Calculated properties

Compound	Space group	System	Method	Remark	Result
GaScY6N8	P2/m	-	DFT-HSE06	-	E_form -1.63 eV/atom
Al2CuNi3	P3m1	-	DFT (LDA)	-	bulk modulus K 178 GPa
Ni2Au3Ba	P6/mmm	-	MS1	-	E_form -0.28 eV/atom
AlIn3YN5	Imm2	at the lattice parameters of ScIn3AlN5	DD-PBE0	-	calculated energy gap 1.47 eV
AlNa2H5	P4/mmm	(110) biaxial strain, ε = +1.2%	r2SCAN+rVV10	-	effective mass of electrons 0.44 m_0
Mo4SSe3Te4	Cm	under 4 GPa pressure	r2SCAN+rVV10	-	maximum first-shell S–neighbour separation r_max 2.420 Å; volume strain εV -7.451 %
TiZrWSe6	Cm	-	DFT-PBEsol	-	electronic DOS in a window of about ±0.2 eV centered on the Fermi energy 0.538 states/eV per atom
BiAgBa	P63/mmc	(11-20) biaxial strain, ε = -3%	PBE0	doubtful: the k-points may have missed a band edge, or a crossing of bands	calculated energy gap 0.53 eV